First-principles data

a rearranged form of bare β-Si3N4(0001), after replacing 2 N by 3 O at 2.0 places per nm², 1.50 nm² cell
functional: r2SCAN+rVV10
remark: a rebuilt layer, which a real surface needn't reach
number of cleaved back bonds in the supercell: 5

initial intermediate in the aqueous H₂SO₄-mediated hydrolysis of the Si-N linkage in Si(NHSiH₃)₂F-NHSiH₃ (a molecular model of silicon nitride), 3 further explicit waters, etchant at 1 mol/L, its parts already together, associative path; at this point: adduct
functional: B3LYP-D4/C-PCM
Si–N_LG distance (LG: leaving group): 1.874 Å
new Si–O bond length: 1.849 Å
∠(new ligand–central atom–leaving group): 87 °

monoclinic ZrO₂ of space group P21/c doped with Gd (3.12% of cation sites) and Sc (3.12% of cation sites), compensated by vacancies on 1.56% of O sites, 0 GPa, Zr₃₀GdScO₆₃ quasirandom supercell, single configuration
functional: hybrid DFT (HSE06)
remark: not checked against measurements
direction-averaged optical permittivity: 4.45

adsorbed layer of NH₂ on Si-terminated MnP-type RhSi(011), indexed with b < a < c, supercell area of 1.58 nm²
functional: optB88-vdW//rev-vdW-DF2
remark: not checked against measurements; the surface itself rearranges; at best metastable in rev-vdW-DF2; may be far too high, as forms that rebuild the surface were set aside
average formation energy per adsorbate at a coverage of 15.2 nm⁻², relative to gas-phase NH₃ and H₂: -0.02 eV

first TS of Si-N bond scission by HF in aqueous solution (SiF₃-NHSiH₃ cluster model of silicon nitride), 3 further explicit waters, etchant at 1 mol/L, associative path; at this point: Si-F forms and 2 H transfers
functional: ωB97M-V/SMD//B3LYP-D4
Wiberg bond index of the Si–N bond to the leaving group: 0.82
q_IAO(central Si): 2.04 e
leaving-nitrogen IAO charge: -1.20 e
bond order (Wiberg) of the nascent Si–F bond: 0.16

non-crystalline SiO₂ with 4.1 surface OH groups per square nanometer, reaction WF6 → WF5* + F* at a full inhibitor layer of acetic acid (bound by AcOH + OH* → C2H3O2* + H2O; 3.4 per nm²), less one molecule per cell,, surface cell area 1.45 nm²
functional: rev-vdW-DF2//r2SCAN+rVV10
remark: not checked against measurements; one patch of a glass that a learned potential made; the slab has a lower form
transition-state energy relative to the separated reactants: 1.03 eV
barrier height measured from the adsorbed state: 1.28 eV
ΔE‡ shift of the TS level by the inhibitor (inhibited − uninhibited, best site on each): 0.49 eV
ΔE, separated reactants → adsorbed products: 0.02 eV

conversion of adsorbed AlH₂ and adsorbed CuCl into adsorbed AlH₂Cl and adsorbed Cu on Al-terminated θ-CuAl₂(001)
functional: harmonic transition-state theory on RPBE//rev-vdW-DF2
remark: the saddle is only one stage's, and another may be higher; a lower minimum lies just before the saddle; DFT didn't follow the whole path
log10 of the forward rate coefficient in s⁻¹ per surface site at 200 °C, for unit coverages of the reactants: 10.4
log10 of the forward rate coefficient in s⁻¹ per surface site at 300 °C, for unit coverages of the reactants: 10.8
log10 of the forward rate coefficient in s⁻¹ per surface site at 400 °C, for unit coverages of the reactants: 11.1

monoclinic HfO₂, C-for-O substitution, at the O site with 3 Hf neighbors (average distance 2.08 Å), spin moment 1 μB in the +1 charge state and 0 μB in the 0 charge state, with the 0 charge state in a metastable structure
functional: DD-r2SCAN + one-dimensional multiphonon theory with HSE06 coupling
remark: it has rearranged away from the named sites; one charge is never the lowest (negative U); the carrier changes its orbital on the way; other routes probably dominate; depends on where the coupling is taken; such values missed their lab check badly, and real capture can be far faster
direct multiphonon electron capture cross-section at 300 K, charge state +1: 3.2e-20 cm²

electron-induced heterolytic cleavage WF₅(OH) → WF₄(OH)⁺ + F⁻ in the gas phase
functional: ωB97M-V//ωB97X-D3(BJ)
remark: not checked against measurements
minimum energy thermochemically required for the reaction at 0 K: 9.95 eV

Ni_2 on H-terminated Si(100)-(2×1), one H per dimer atom, best structure found, including reacted configurations
functional: rev-vdW-DF2
remark: the same calculation in r2SCAN+rVV10 missed its lab check; an atom lies within the surface; it reacts with the surface, and a lower structure may well be missing
binding energy per atom relative to isolated adatoms (positive = bound): 0.01 eV
formation energy per metal atom (reference: bulk metal): 0.64 eV

silicon nitride wet-etch step in which water, aided by H₃PO₄, cleaves the Si-N bond of the model cluster Si(OH)₃-NH₂ in aqueous solution, microsolvated by 3 extra waters, 1 mol/L etchant, associative route
functional: ωB97M-V/C-PCM//B3LYP-D4
remark: this method missed its lab check; the change with temperature is unreliable; ωB97M-V's Si-N barriers are far below those from measured etch rates
log10 of the Eyring rate constant per bond (s⁻¹) at 80 °C and 1 M etchant: 4.8
log10 of the Eyring rate constant per bond (s⁻¹) at 160 °C and 1 M etchant: 6.3

O-vacancy defect in a-In-Ga-Zn-O of metal composition In:Ga:Zn = 1:1:4 (atomic), N = 156 atoms, sample 6
functional: HSE06 + transition-state theory with r2SCAN prefactors
remark: a learned potential made the glass; not checked against measurements; corrected for the glass's own relaxation
log10 of the defect diffusion coefficient in cm²/s for charge state +2 at 100 °C: -24.9
log10 of the defect diffusion coefficient in cm²/s for charge state +2 at 200 °C: -20.0
log10 of the defect diffusion coefficient in cm²/s for charge state +2 at 300 °C: -16.8
log10 of the defect diffusion coefficient in cm²/s for charge state +2 at 400 °C: -14.5

gas-phase reaction [GaMe2Cl]2 → 2 GaMe2Cl
functional: ωB97M(2)//PBE0-D3(BJ)
ΔH_diss at 298 K: 108.5 kJ/mol

short-circuited Hf(0001)/wurtzite GaN(0001)/Hf(0001) capacitor, 8 cation planes thick, hcp Hf strained to fit the film, single domain
functional: HSE06 band edges on the r2SCAN+rVV10 line-up
remark: this method missed its lab check; an interface reacted; in GaN, electron barriers came out too high and hole barriers too low
Schottky barrier for electrons ΦBn (P away from the contact): 0.85 eV
electron barrier Φe at the interface with positive bound polarization charge: 2.12 eV
EF − EV at the interface that the polarisation points away from: 2.38 eV
hole injection barrier at the electrode to which the polarization points: 1.11 eV

CoSi₂ [Fm3̄m, cubic], Re interstitial defect
functional: r2SCAN + defect scattering theory
remark: not checked against measurements
residual resistivity increase per at.% of defects, dilute limit: 16.8 μΩ cm per at.%

bixbyite In₂O₃ [Ia3̄, cubic], vanadium-for-In substitution, 6-fold O-coordinated In site, mean distance 2.19 Å, total magnetic moment 1 μB for q = +1 and 2 μB for q = 0
functional: hybrid DFT (HSE06)
remark: from an extrapolated curve; such values missed their lab check
Franck–Condon relaxation energy in charge state 0 after a vertical transition from charge state +1: 1.18 eV
Huang–Rhys factor on the q = 0 potential energy surface, starting from the q = +1 structure: 24

pristine TiN(100), full inhibitor layer of aniline (bound by aniline → C6H6N* + ½ H2), A = 1.78 nm², θ = 4.5 molecules nm⁻²
functional: r2SCAN+rVV10
remark: its electronic state is in doubt
mean interatomic distance of the N-Ti bonds to the surface: 1.97 Å
average total Bader charge of the largest chemisorbed fragment of a molecule: -0.53 e
Δμz of the cell relative to the uninhibited surface, with z along the outward normal and positive meaning positive end outward: -0.91 e Å

gaseous SnH2Me2, name: dihydridodimethyltin
functional: ωB97M-V without VV10//ωB97X-D3(BJ)
remark: not checked against measurements
static isotropic electronic polarizability α_iso: 10.2 Å3

platinum cluster (n = 3) on a bare WC(0001) substrate with an tungsten-terminated surface, most stable configuration found, no reaction with the surface
functional: RPBE
remark: the same calculation in r2SCAN+rVV10 missed its lab check
binding energy per atom relative to isolated adatoms (positive = bound): 0.01 eV
detachment energy of one atom to an isolated adatom: 0.09 eV
formation energy per metal atom (reference: bulk metal): -0.87 eV
per-atom atomization energy of the supported cluster, to free atoms and the bare surface: 5.70 eV

InAs (F-43m) at 6.25% Al occupancy of the In site (1.1×10²¹ Al atoms per cm³), without spin-orbit coupling, r2SCAN+rVV10 cell size and shape kept as before doping, periodically spaced neutral dopants
functional: TASK on r2SCAN geometries
remark: not checked against measurements
number of free charge carriers in the host bands per impurity atom: 0.00

cubic Y₂O₃, interstitial O, charge 0, atom: Y with 7 O at 2.21 to 2.36 Å, 2.2 Å from the defect
functional: r2SCAN ΔSCF
remark: such values missed their lab check, which had only other elements
Y 3d core-level shift relative to the same site in the perfect crystal: -0.20 eV
ΔEB(Y 3d) relative to the perfect-crystal Y site average: -0.22 eV
Y 3d BE shift due to initial-state effects, relative to the same lattice site in the pristine bulk: -0.20 eV
ΔEB(Y 3d) due to final-state effects (vs. the same site in the pristine host): 0.00 eV

EI fragmentation GeCl₃(NCO) + e⁻ → [NCO]⁺ + GeCl₃ + 2e⁻ (gas phase)
functional: r2SCAN-D4//ωB97X-D3(BJ)
remark: not checked against measurements
minimum energy thermochemically required for the reaction at 0 K: 15.41 eV

W [Im3̄m, cubic], O trapped at a vacancy, equilibrium vacancies, 1 bar H₂O + 1 bar H₂, compound formation excluded
functional: r2SCAN+rVV10 on rescaled r2SCAN geometries
remark: not checked against measurements
log10 of the equilibrium concentration of dissolved O in atoms per host atom at 100 °C: -47.2
log10 of the equilibrium concentration of dissolved O in atoms per host atom at 400 °C: -26.7
log10 of the equilibrium concentration of dissolved O in atoms per host atom at 800 °C: -17.0

one added water molecule (whole or as two hydroxyls) in amorphous In-Ga oxide (In:Ga = 2:1), charge 0, as two hydroxyls, with O bonded to Ga at 1.88 Å, Ga at 1.98 Å, and O bonded to In at 2.14 Å, In at 2.20 Å
functional: DFT (r2SCAN)
remark: a learned potential made the glass
highest harmonic wavenumber of the defect with the host atoms frozen: 3283 1/cm
Bader charge averaged over those O atoms: -1.28 e

amorphous In-Ga-Zn oxide (In:Ga:Zn = 1:1:2), Zn atom (bonded to 5 O; 3.58 Å from the defect) at an O vacancy (charge 0; the missing O was bonded to 2 In and 2 Zn; nearest metals Zn at 1.7 Å, In at 1.7 Å, In at 2.3 Å, Zn at 3.0 Å and Ga at 3.5 Å)
functional: DFT (r2SCAN)
remark: such values missed their lab check; a learned potential made the glass; the structure isn't a minimum in HSE06
nuclear quadrupole coupling constant C_Q of ⁶⁷Zn: -28.1 MHz
η (EFG): 0.55

InGaZnO₄ [P2/m, monoclinic], Al-for-Ga substitution neighboring a F interstitial defect, Ga and Zn ordered in rows, charge +2, spin 3/2, about C1 symmetry, nucleus: In with 6 O at 2.13 to 2.27 Å, 3.31 Å from the atom with the most spin
functional: PBEsol on HSE06 geometries
remark: the sign means little, as η is near 1
¹¹⁵In nuclear quadrupole coupling constant: -140 MHz

gas-phase reaction SiI3N(C(CH3)(NCH3))(CH3) → CH3NC(CH3)NCH2 + SiHI3
functional: ωB97M-V//PBE0-D3(BJ)
remark: this method missed its lab check on main-group barriers
ΔH‡(298 K), single step: 242.4 kJ/mol

LaSn₂ [Cmmm, orthorhombic], crystal structure from r2SCAN, cell edges a, c, b in order of increasing length
functional: DFT (PBEsol)
ballistic-limit conductance per cross-sectional area, current crossing the (001) plane: 0.410 ×10¹⁵ S/m²
ballistic-limit conductance per cross-sectional area, current crossing the (100) plane: 0.476 ×10¹⁵ S/m²
ballistic-limit conductance per cross-sectional area, current crossing the (010) plane: 0.297 ×10¹⁵ S/m²
ballistic-limit conductance per cross-sectional area, current crossing the (110) plane: 0.466 ×10¹⁵ S/m²
ballistic-limit conductance per cross-sectional area, current crossing the (101) plane: 0.436 ×10¹⁵ S/m²
ballistic-limit conductance per cross-sectional area, current crossing the (011) plane: 0.405 ×10¹⁵ S/m²

NiSi [Pnma], randomly placed Si vacancies, 3.1 per 100 lattice sites, or 6% of the Si sites
functional: DFT (PBEsol)
remark: a cell changed shape, which a film might not allow
typical spacing from one silicon atom to the closest other silicon atom: 2.59 Å
typical separation of Si from its nearest Ni neighbour: 2.26 Å
typical spacing from one nickel atom to the closest other nickel atom: 2.64 Å

FeSi-type RuSi [P213], Cl on Si's site
functional: DD-RSH-CAM
remark: a further charge may be stable; this method missed its lab check
max. stable charge state q: 1 e
lower end of the stable charge-state range: 0.00 e

La2Rh2Cd [P4/mbm], r2SCAN structure
functional: LAK + Boltzmann transport with a constant mean free path
remark: the same calculation in r2SCAN missed its lab check
ordinary low-field Hall coefficient RH for B ∥ a at 295 K (negative for electrons): -3.31 ×10⁻¹⁰ m³/C
low-field ordinary Hall coefficient RH at 295 K for B ∥ c: -5.56 ×10⁻¹⁰ m³/C
direction-averaged ordinary low-field Hall coefficient RH at 295 K (negative for electrons): -4.06 ×10⁻¹⁰ m³/C

interstitial H near the interfaces of HfO₂ over SiO₂ on Si(110), 2.7 Å into the amorphous SiO2 from interface 3, the second interface of SiO2 with HfO2, bonded to 1 O at charge +1, bonded to 2 Hf at charge -1
functional: HISS
remark: one site in one model; its depth differs with its charge; the same calculation in HSE06 missed its lab check
disproportionation energy U_eff for 2 D^q → D^(q+1) + D^(q−1), q = 0: -5.07 eV